DFT results

the gas-phase reaction Si(NHMe)(NMe2)3 → Si(NMe2)3 + NHMe was studied in r2SCAN-D4//PBE0-D3(BJ) (remark: not checked against measurements), where its bond dissociation enthalpy at 298 K equals 399.0 kJ/mol.
Within LAK + Boltzmann transport with a constant relaxation time, Ti2Be17 [R-3m] (r2SCAN structure) (remark: the same calculation in r2SCAN missed its lab check on Hall coefficients for a constant mean free path) is found to have an ordinary weak-field Hall coefficient at 295 K (negative if electron-like) (field along a) of 4.02 ×10⁻¹⁰ m³/C, an ordinary weak-field Hall coefficient at 295 K (negative if electron-like) (field along c) of 1.28 ×10⁻¹⁰ m³/C and an ordinary weak-field Hall coefficient at 295 K (negative if electron-like) (averaged over directions) of 3.10 ×10⁻¹⁰ m³/C.